Simulation summary

Formula  Symmetry  System  Theory  Valence band maximum below the vacuum level [eV]
Rb2UO4  I4/mmm  (001) surface, ending in Rb over O, from the bulk band edges  r²SCAN  3.7
orthorhombic ZnBeSe2  No. 26  (010) face, top layer Se, then Be, from the bulk band edges  r²SCAN  6.0
cubic Al4SbAs3  No. 215  (110) face, top layer Al2SbAs, then Al2As2, from the bulk band edges  HSE06  5.6
rhombohedral MgRh2SnO6  No. 146  (10-11) face, top layer a half-occupied layer of O, then Rh, O, O and Sn, from the bulk band edges  r²SCAN  5.8
C18H30CdN4O6S2  P-1  (001) surface, ending in H over 2 H, OH, H and C2H2, from the bulk band edges  HSE06  6.2
orthorhombic TiO(SO4)  No. 62  (001) face, top layer O, then Ti, from the bulk band edges  r²SCAN  7.0
orthorhombic Na2Pd3O4  No. 71  (013) face, top layer NaO, then Pd, from the bulk band edges  HSE06  4.5
Ba3CaRuO6  R-3c  (01-12) surface, ending in O over BaCa, from the bulk band edges  HSE06  3.6